DFT results

monoclinic Al<sub>7</sub>Ti (C2/m, No. 12), neutral aluminum-site vacancy (site 2 of 4), supercell of 32 atoms, under aluminum-rich conditions | HSE06 (remark: doubtful: it includes the strain energy of another functional's geometry) | defect formation energy: 0.66 eV
CaPt2Ga2 (P4/nmm), (100) surface, 6.1 Å film | HISS+SOC | calculated E<sub>gap</sub>: 0.00 eV
Cd5SSeTe3 (Cm), (010) surface, 6.7 Å film | HISS | electron affinity χ: 3.58 eV
orthorhombic KLaO<sub>6</sub>Ti<sub>2</sub> (Imm2, No. 44), zirconium incorporated on the lanthanum sublattice, 1 in every 4 substituted | r²SCAN+D3(BJ) (remark: doubtful) | net spin magnetic moment per cell: 0.480 μ_B | largest single-site spin moment (m<sub>max</sub>): 0.054 μ_B
tetragonal AuNi<sub>8</sub>PdV<sub>2</sub> (P-4m2, No. 115) | r²SCAN | mixing energy relative to VPdNi<sub>4</sub> and VAuNi<sub>4</sub> in the F-43m structure: -4.324 meV atom⁻¹
tetragonal Cd<sub>2</sub>CsO<sub>8</sub>Ti<sub>2</sub>Tl<sub>3</sub> (P-4, No. 81) | r²SCAN | onset of the high-absorption region (α ≥ 10/μm): 3.163 eV | reflectance R at λ = 589 nm: 15.91 % | RI at 589 nm: 2.327 | 589 nm extinction coefficient: 0.000 | RI at 193 nm: 2.136 | 193 nm extinction coefficient: 1.226
β-tungsten, arsenic at a substitutional site (14-fold site), 1 in every 32 substituted | PBEsol | unit cell dimension a: 5.028 Å | average nearest-neighbor distance at the 14-coordinate dopant site: 2.930 Å | change in cell volume per atom: -0.262 %
trigonal AgIr<sub>2</sub>Mg<sub>6</sub> (P-3m1, No. 164), cadmium incorporated on the magnesium sublattice (next to 4 Ir and 10 Mg), 1 in every 24 substituted | HSE06 | substitution energy: 0.15 eV